Computed values

[r²SCAN] Ga_Si near the interface of the SiO2-capped polar faces of GaN, 2.0 Å into the amorphous SiO2 from interface 2, the N face, (000-1), of GaN against SiO2, at a site bonded to 1 N + 3 O (remark: one site in one model; one charge is only metastable; involves a charge at which the stack's own anions bond to each other; the same calculation in HSE06 missed its lab check): energy of the +1/0 transition level relative to the valence-band edge of GaN = -0.37 eV
[HSE06] C_N centre near the interface of Al2O3-capped GaN(0001), 1.5 Å into the GaN from interface 1, the Ga face, (0001), of GaN against Al2O3 (remark: one site in one model; a metastable level; includes a wider rearrangement of the stack; its depth differs with its charge; this method missed its lab check): energy of the +3/+2 transition level relative to the valence-band edge of GaN = 0.99 eV